Simulation summary

4H-SiC (P63mc, hexagonal), defect pair of aluminum replacing silicon and a carbon vacancy, 4H polytype, charge -2, spin 1/2, on the hexagonal site of Si and the quasi-cubic site of C, about Cs symmetry, nucleus: C with 3 Si at 1.84 to 1.86 Å and 1 Al at 2.05 Å, 3.57 Å from the atom with the most spin, mean of 2 alike by r2SCAN on HSE06 geometries (remark: in a test radical the isotropic part was over 25% off the all-electron value) → isotropic ¹³C hyperfine coupling constant 12.3 MHz, ¹³C anisotropic hyperfine parameter b (A∥ = a + 2b) 1.81 MHz